Calculated properties

compound & space group & case & theory & result \\
\hline
MgHg$_{2}$Zn$_{5}$Te$_{8}$ & P3m1, trigonal & - & PET-OMAD-S+D3(BJ) (machine-learned potential) & B$_{0}$ 49 GPa \\
MgIn$_{2}$SiO$_{6}$ & R3, rhombohedral & - & DFT-r2SCAN & hole eff. mass (directional harmonic avg.) 4.308 m₀ \\
KLi2P & R-3m & - & DFT (LDA) & average electron effective mass 0.22 m₀ \\
B2NP & I-42d & -3.6% biaxial strain in the (001) plane & DFT-r2SCAN & lattice parameter a 3.967 angstrom; lattice parameter c 8.261 angstrom; density ρ 3.402 g cm⁻³; average nearest-neighbor distance 1.684 angstrom; d$_{min}$(N–first shell) 1.616 angstrom; longest N–X distance (X = first-shell neighbor) 1.616 angstrom \\
CaAg$_{3}$Al$_{2}$ & Cmmm, orthorhombic & - & DFT-HSE06 & density of states N(E) averaged over approximately E$_{F}$ ± 0.2 eV 0.244 states/eV per atom \\
Y$_{2}$Pd$_{4}$AlGa$_{3}$ & Amm2, orthorhombic & - & optB86b-vdW & density of states N(E) averaged over approximately E$_{F}$ ± 0.2 eV 0.677 states/eV per atom \\
InAl$_{2}$NP$_{2}$ & Imm2, orthorhombic & - & DFT-r2SCAN & calculated band gap 1.3 eV \\
Ta2WTi3 & Amm2 & - & LAK & density of states N(E) averaged over approximately E$_{F}$ ± 0.2 eV 1.205 states/eV per atom \\